First-principles data

## CN5Th3Zr3 (Cm, monoclinic)
r²SCAN results
density: 9.95 g cm⁻³
energy relative to competing phases: 93 meV per atom
cohesive energy: 7.15 eV/atom
electronic density of states at the Fermi level N(E_F): 0.34 per eV per atom

## β-AuSe (C2/m, monoclinic)
r2SCAN+rVV10 results
density: 9.74 g cm⁻³
energy relative to competing phases: -57 meV per atom
cohesive energy: 3.31 eV/atom

## MgAl2SiP4 (Pmn21)
r²SCAN results
density: 2.30 g cm⁻³
energy relative to competing phases: 7 meV per atom
cohesive energy: 4.02 eV/atom

## Mn2O8Sr3 (R-3m, rhombohedral)
r2SCAN+rVV10 results
density: 4.74 g cm⁻³
energy relative to competing phases: -19 meV per atom
cohesive energy: 5.33 eV/atom